Computed values

HSE06 on r²SCAN geometries predicts that an O atom (bonded to 1 Ga and 3 Zn; to 1 Ga and 2 Zn without the defect; 3.26 Å from the defect) at an O vacancy holding one H (charge +1; as H on metal; the missing O was bonded to 1 In, 1 Ga and 2 Zn; nearest metals Ga at 1.9 Å, Zn at 2.3 Å, Zn at 2.4 Å, In at 2.5 Å and Zn at 3.2 Å) in glassy InGaZnO₄ (remark: such values missed their lab check; a learned potential made the glass) has a NQCC C_Q for ¹⁷O of 2.32 MHz.